First-principles data

formula	symmetry	case	functional	remark	surface energy [J/m²]	experimental value
rhombohedral Mn₂Bi₃ (0001) surface	R3̄c	8.7-Å-thick slab	DFT-PBEsol	-	0.94	-
tetragonal ScRh₂Si (100) surface	I4/mmm	8.2-Å-thick slab	DFT-PBEsol	-	1.77	-
trigonal IrCo₄Pt (101̄0) surface	P3̄m1	4.5-Å-thick slab	DFT-PBEsol	-	2.61	-
orthorhombic CaZrO3	Pnma	(001) surface, 5.6 Å film	r²SCAN+rVV10	-	1.47	-
Zn2Ge3O8	C2/m	(100) surface, 14.4 Å film	DFT (LDA)	doubtful: it includes the strain energy of another functional's geometry	0.63	-
ZnSe	Pmmn	(100) surface, 8.0 Å film	Stillinger-Weber (force field)	-	0.75	ZnSe (F-43m): surface energy 0.6 J/m² ((110) face, fracture energy, fracture experiments)
monoclinic Y₂SnTe₄ (001) surface	C2/m	13.5-Å-thick slab	r²SCAN+D3(BJ)-ATM	doubtful: it includes the strain energy of another functional's geometry	0.97	-
CdHgO2	R-3m	(11-20) surface, 5.2 Å film	TPSS	doubtful: it includes the strain energy of another functional's geometry	0.42	-
monoclinic KAs₂ (010) surface	C2/m	10.9-Å-thick slab	vdW-DF-cx	doubtful: it includes the strain energy of another functional's geometry	0.50	-
La5NS4	R-3m	(100) surface, 13.6 Å film	HISS	doubtful: it includes the strain energy of another functional's geometry	1.18	-
rhombohedral KBS₂ (101̄1) surface	R3̄c	10.7-Å-thick slab	DFT (LDA)	doubtful: it includes the strain energy of another functional's geometry	0.21	-
monoclinic Ba₂AuN₂ (010) surface	C2/c	6.4-Å-thick slab	DFT-PBEsol	-	0.55	-